Simulation summary

With DFT (r2SCAN), we obtain for Hf4WCN4 in I4mm a ρ_calc of 14.05 g cm⁻³, a mean NN distance of 2.224 Å, an a-axis length of 3.172 Å, a cell parameter along the c axis of 22.69 Å and an average nearest-neighbor distance at the 6-coordinate W site of 2.252 Å. Calculations on TiAlO3 in R-3 (+1.5% biaxial strain in the (0001) plane) with hybrid DFT (HSE06) yield a magnetization M of 0.20 Bohr magnetons per atom.